DFT results

| Crystal | Case | Functional | Remark | ΔH_r at 298 K [eV] |
|---|---|---|---|---|
| reaction 4 Zn(C2H5)2(g) + MoI4(g) → Mo(s) + 4 Zn(C2H5)I(g) + 4 C2H4(g) + 2 H2(g) | - | ωB97M(2) with measured sublimation enthalpies | the same calculation in ωB97M-V missed its lab check | -1.41 |
| reaction Ni(CH2CHCH2)Cp(g) + 6 SiH2I2(g) → NiSi2(s) + CpH(g) + 4 SiHI3(g) + CH3CHCH2(g) + 3 H2(g) | - | ωB97M(2) with measured sublimation enthalpies and rev-vdW-DF2's formation energy of the solid | the same calculation in ωB97M-V missed its lab check | -1.00 |
| balanced reaction RuCl4(g) + 2 SiH4(g) ⟶ Ru(s) + 4 H2(g) + 2 SiCl2(g) | - | CCSD(T) with measured sublimation enthalpies | - | -2.99 |
| reaction 3 Ir(Me-amd)(CO)2(g) + 10 SiH2I2(g) → Ir3Si5(s) + 5 SiI4(g) + 3 CH3CHNCH3(g) + 3 CH2NH(g) + 6 CO(g) + 17/2 H2(g) | Me-amd: N,N'-dimethylacetamidinate | CCSD(T) with measured sublimation enthalpies and rev-vdW-DF2's formation energy of the solid | - | -0.92 |